First-principles data

formula  case  method  remark  segregation energy relative to a substitutional site in bulk Cu (negative = favorable segregation) [eV]
Ru dopant in an asymmetrical Σ9 [1$\bar{1}$0] (111)/($\bar{1}$$\bar{1}$5) tilt grain boundary of FCC Cu  X_Cu substitutional at the GB, distance to GB plane 1.4 Å, one X atom per 1.00 nm²  r2SCAN meta-GGA  this method missed its lab check  -0.07